First-principles data

| compound | space group | case | functional | remark | result |
|---|---|---|---|---|---|
| α-cristobalite SiO2(101) with 4.9 single silanols per nm² | - | band of the symmetric Si-C stretch of CH3 bonded to Si (mixed with the symmetric Si-O stretch of O bonded to two Si; motion of the slab's own bonds; one mode per cell) at the reacting site after the step O-H* + SiMe3(NC4H8) → O-SiMe2(NC4H8)* + CH4, 1.6 nm² cell | rev-vdW-DF2 | not checked against measurements; the product may have lower forms; less sure, as it couples to atoms that were held | infrared band strength per cell for out-of-plane polarisation 4.3 km/mol |
| clean niobium (110) surface | - | ordered monolayer of the thiol C18H38S (R-SH → RS* + ½ H2, R = octadecyl), molecules packed at 3.72 per nm², 2 to a cell | optB88-vdW on rev-vdW-DF2 geometries | not checked against measurements; noisy by about 0.05 eV | bare-surface work function Φ_0 4.71 eV |
| AlH2(N(CH3)2) adsorbed on Al/Cu-terminated θ-CuAl2(101) | - | - | r²SCAN+rVV10//rev-vdW-DF2 | the same calculation in rev-vdW-DF2 missed its lab check | adsorption energy (negative values indicate binding) -2.38 eV; formation energy (reference phases: Al(s), CH4(g), NH3(g), H2(g)) 0.36 eV |
| zinc blende SiGe | F-43m, #216 | Pd on the Si site, an ordered alloy, charge -1, spin 1/2, about C1 symmetry, nucleus: Si with 4 Ge at 2.40 to 2.41 Å, 3.99 Å from the atom with the most spin, mean of 2 alike | DD-PBE0 on HSE06 geometries | not the lowest state that a search found; the ground state is unsure; sensitive to the k-mesh; rough, as it's sensitive to the k-mesh; the isotropic part lacks core polarization | ²⁹Si isotropic hf coupling (A_xx + A_yy + A_zz)/3 -21.8 MHz; ²⁹Si anisotropic hyperfine parameter b (with A∥ = a + 2b) -2.92 MHz |
| cubic diamond (carbon) | - | substitutional Si atom paired with a C interstitial, charge +1, spin 1/2, about Cs symmetry, nucleus: C with 3 C at 1.52 to 1.53 Å and 1 Si at 1.76 Å, 4.04 Å from the atom with the most spin | hybrid DFT (HSE06) | - | isotropic ¹³C hyperfine coupling constant 19.7 MHz; ¹³C anisotropic hyperfine parameter b (A∥ = a + 2b) 2.88 MHz; atomic spin population (Voronoi partitioning) 0.022 electrons; N_s↑ − N_s↓ in the atom's PAW sphere 0.003 electrons; net p-electron spin within the atom's projector augmented-wave sphere 0.014 electrons |
| interstitial carbon just below the aluminum-terminated (110) surface of Al3Ti | - | 1.4 × 10¹⁴ C atoms/cm², most stable position in the 2.15–5 Å depth range | rev-vdW-DF2 | - | lowest of the three vibrational frequencies of C (host atoms fixed) 402 1/cm; second lowest of the three C normal-mode frequencies in a rigid host 663 1/cm; highest of three vibrational eigenfrequencies with only the C atom free to move 670 1/cm |
| amorphous HfO2 with 6.7 F per nm² | - | N atom (bonded to 2 C and Hf, and to Hf of the surface; one of 2 alike) of intact adsorbed HfCp(NMe2)3, coverage 0.84 per nm² | PBEsol ΔSCF on r²SCAN+rVV10 geometries | not checked against measurements; one small patch, and a learned potential made the glass; the surface is metastable, as it has a lower form | core-level shift of N 1s, referenced to N bonded to 2 C and Hf in isolated HfCp(NMe2)3, mean of 3 such atoms 0.94 eV |
| subsurface interstitial H in the ferromagnetic Co(0001) slab | - | 2.1 × 10¹⁴ H atoms/cm², most stable position in the 2.15–4.3 Å depth range | RPBE on rescaled rev-vdW-DF2 geometries | - | energy change per hydrogen atom absorbed from H2 gas (negative if energy is released) 0.26 eV |